DFT results

Crystal, Symmetry, System, Functional, Remark, Result
V2GaC MAX phase, -, at 600 K, r²SCAN, -, third-order force as a percentage of the second-order force for classical thermal displacements 18; Γ_4ph as a percentage of Γ_total for heat-carrying phonons 11; coherences' conductivity κ_C as a percentage of total lattice thermal conductivity 1
KMgSb, P4/nmm, at 300 K, r2SCAN+rVV10, -, phonon thermal conductivity (κ_ph) 4.2 W/(m K); lattice thermal conductivity without isotope scattering 4.3 W/(m K); polycrystalline lattice thermal conductivity (100 nm grain size) 2.9 W/(m K); phononic thermal diffusivity 3.3 mm²/s; heat capacity at constant volume (C_v) 1.26 MJ/(m³ K); anharmonic phonon linewidth as a percentage of phonon frequency (weighted by heat capacity) 1.3
Bi3SeS3, P2_1/m, p-type conduction, r2SCAN + SOC, "The undoped crystal's own electrons and holes change the coefficient by 10 μV/K or more up to 10²¹ per cm³ at 300 K, up to 10²¹ at 600 K and up to 10²¹ at 900 K, and the second set's often at heavier doping and lower temperature too. Those values, of which some even have their sign reversed, hang on the overlap, and on giving electrons and holes the same relaxation time. r2SCAN can close a real gap. HSE06 gives these bands no gap", "S (300 K, doping 1e+18 cm⁻³) -3 μV K⁻¹; S (300 K, doping 1e+19 cm⁻³) -3 μV K⁻¹; S (300 K, doping 1e+20 cm⁻³) -3 μV K⁻¹; S (300 K, doping 1e+21 cm⁻³) -9 μV K⁻¹"
Ag2HgGeTe3Se, Cm, -, HSE06 + SOC, -, "Seebeck coefficient α (undoped, direction of maximum σ, T = 300 K) -207 μV K⁻¹; Seebeck coefficient α (undoped, direction of maximum σ, T = 600 K) -172 μV K⁻¹; Seebeck coefficient α (undoped, direction of maximum σ, T = 900 K) -151 μV K⁻¹; intrinsic S at T = 300 K along the principal axis with the second-largest σ -239 μV K⁻¹; intrinsic S at T = 600 K along the principal axis with the second-largest σ -174 μV K⁻¹; intrinsic S at T = 900 K along the principal axis with the second-largest σ -140 μV K⁻¹"
Au3TaSe4, P-43m, -, r2SCAN+rVV10, -, max. phonon frequency 238 1/cm; maximum ω_LO(Γ) 237 1/cm
AgInW2O8 (silver indium tungsten oxide), P2/c, conduction-band electrons, r2SCAN + SOC, -, "S (300 K, doping 1e+18 cm⁻³) -727 μV K⁻¹; S (300 K, doping 1e+19 cm⁻³) -529 μV K⁻¹; S (300 K, doping 1e+20 cm⁻³) -333 μV K⁻¹; S (300 K, doping 1e+21 cm⁻³) -148 μV K⁻¹"
Y2AgAuO4, P-6m2, -, r²SCAN, signs depend on the cell's orientation, SHG coefficient d22 0.55 pm/V
CeTi2O6, C2/c, -, r²SCAN, -, vibrational free energy at 50 K 66 meV per atom; vibrational free energy at 100 K 65 meV per atom; vibrational free energy at 200 K 56 meV per atom; vibrational free energy at 298 K 40 meV per atom; vibrational free energy at 600 K -44 meV per atom; vibrational free energy at 1000 K -212 meV per atom
jadeite (NaAlSi2O6), C2/c, -, r²SCAN, without LO-TO splitting, maximum zone-center phonon frequency (no LO-TO splitting) 1085 1/cm
Pr2O2S (praseodymium oxysulphide), P-3m1, at 600 K, r²SCAN, -, phonon thermal conductivity in the a direction inside one 100 nm grain 5.1 W/(m K); κ_L along b in a single 100 nm grain 5.1 W/(m K); intragranular κ_lat along the c axis (grain size 100 nm) 2.9 W/(m K)
CaMoN3, C2/m, -, r²SCAN, -, "RMS atomic displacement (N, a axis, 298 K) 0.087 Å; rms displacement of N along the b axis at 298 K 0.087 Å; root-mean-square displacement of nitrogen along the c axis at 298 K 0.081 Å"
InBF4 (indium(I) tetrafluoroborate), Pnma, -, r²SCAN, -, one-dimensional r.m.s. amplitude of vibration of indium atoms at 0 K 0.060 Å; one-dimensional r.m.s. amplitude of vibration of boron atoms at 0 K 0.071 Å; one-dimensional r.m.s. amplitude of vibration of fluorine atoms at 0 K 0.092 Å
chondrodite Mg5Si2O8F2, -, -, r²SCAN, -, "RMS atomic displacement (Mg, a axis, 298 K) 0.072 Å; rms displacement of Mg along the b axis at 298 K 0.072 Å; root-mean-square displacement of magnesium along the c axis at 298 K 0.072 Å; RMS atomic displacement (Si, a axis, 298 K) 0.062 Å; rms displacement of Si along the b axis at 298 K 0.053 Å; root-mean-square displacement of silicon along the c axis at 298 K 0.063 Å"
Al2S3, I41/amd, electrons, HSE06 + SOC, -, peak τ-scaled power factor σS²/τ at 300 K 6.5 ×10¹⁰ W/(m K² s); peak τ-scaled power factor σS²/τ at 600 K 20 ×10¹⁰ W/(m K² s); peak τ-scaled power factor σS²/τ at 900 K 35 ×10¹⁰ W/(m K² s)
La3Ge3Cl2, C2/m, p-type conduction, HSE06 + SOC, -, "S (300 K, doping 1e+18 cm⁻³) -8 μV K⁻¹; S (300 K, doping 1e+19 cm⁻³) -8 μV K⁻¹; S (300 K, doping 1e+20 cm⁻³) -7 μV K⁻¹; S (300 K, doping 1e+21 cm⁻³) -14 μV K⁻¹"
Ti6Rh7Al16, Fm-3m, -, r²SCAN, "In frozen waves, with the same functional and other k-points, the mode nearest to the one at 67i cm⁻¹ lies at 49i, so that frequency is doubtful", bulk modulus of elasticity 153 GPa
Ca2CoHfO6, P2_1/c, -, r2SCAN+U and PBEsol+U, -, "ω_LO,max 702 1/cm"
Y2Pt2In, P4/mbm, -, r²SCAN, -, EPC constant λ 0.56; partial λ of the lowest three phonon branches relative to λ_tot 22 %; SC transition temperature (Tc) 1.1 K; superconducting Tc from anisotropic theory 1.3 K; McMillan T_c 1.3 K; Allen–Dynes T_c 1.3 K
ScSnNbO6, P4_2nm, at 600 K, r²SCAN, -, phonon thermal conductivity in the a direction inside one 100 nm grain 4.6 W/(m K); κ_L along b in a single 100 nm grain 4.6 W/(m K); intragranular κ_lat along the c axis (grain size 100 nm) 4.3 W/(m K)
NiSO4, P21/m, at 600 K, r2SCAN+U+rVV10, -, median v_g of heat-carrying phonons along the direction of lowest κ 1.7 km/s; median lifetime of heat-carrying phonons along the direction of lowest thermal conductivity 6.3 ps
Pt2VS6, P-1, -, r2SCAN+rVV10, -, "RMS atomic displacement (Pt, a axis, 298 K) 0.105 Å; rms displacement of Pt along the b axis at 298 K 0.068 Å; root-mean-square displacement of platinum along the c axis at 298 K 0.072 Å; RMS atomic displacement (V, a axis, 298 K) 0.122 Å; rms displacement of V along the b axis at 298 K 0.115 Å; root-mean-square displacement of vanadium along the c axis at 298 K 0.084 Å"
VTc2O8, C2/m, -, r2SCAN+rVV10, "has imaginary modes; may be too low, without LO-TO splitting", max. phonon frequency 958 1/cm
Sc3IrC4, C2/m, -, r2SCAN + SOC, "The undoped crystal's own electrons and holes change the coefficient by 10 μV/K or more up to 10²¹ per cm³ at 300 K, up to 10²¹ at 600 K and up to 10²¹ at 900 K, and the second set's often at heavier doping and lower temperature too. Those values hang on the overlap, and on giving electrons and holes the same relaxation time. r2SCAN can close a real gap", intrinsic conductivity per relaxation time σ/τ at 300 K along the least conductive axis 23 ×10¹⁸ per Ω m s; intrinsic conductivity per relaxation time σ/τ at 600 K along the least conductive axis 29 ×10¹⁸ per Ω m s; intrinsic conductivity per relaxation time σ/τ at 900 K along the least conductive axis 33 ×10¹⁸ per Ω m s
Ag2Se (disilver selenide), Pnma, -, r2SCAN + SOC, "The undoped crystal's own electrons and holes change the coefficient by 10 μV/K or more up to 10¹⁹ per cm³ at 300 K, up to 10²⁰ at 600 K and up to 10²⁰ at 900 K, and the second set's often at heavier doping and lower temperature too. Those values hang on the gap, and on giving electrons and holes the same relaxation time. r2SCAN usually makes a gap too narrow. HSE06 gives these bands a gap of 0.28 eV", "σ/τ (undoped, 300 K) 1.0 ×10¹⁸ per Ω m s; σ/τ (undoped, 600 K) 4.6 ×10¹⁸ per Ω m s; σ/τ (undoped, 900 K) 9.2 ×10¹⁸ per Ω m s"